- BaPdZn intermetallic in P6_3/mmc, hexagonal: r2SCAN meta-GGA crystal density 6.45 g/cc, energy above the convex hull of competing phases -18 meV atom⁻¹, crystal binding energy relative to isolated atoms 3.07 eV/atom, D(E_F) 0.45 per eV per atom
- MnPtBi intermetallic in F-43m, cubic: DFT (PBE) crystal density 11.57 g/cc, energy above the convex hull of competing phases 181 meV atom⁻¹, crystal binding energy relative to isolated atoms 4.12 eV/atom, D(E_F) 0.33 per eV per atom
- LiPt2 intermetallic in Fd-3m, cubic, (100) face: DFT (PBE) E_surf 1.32 J m⁻²
- KAuSn3 in I4mm: DFT (PBE) formation energy -0.27 eV/atom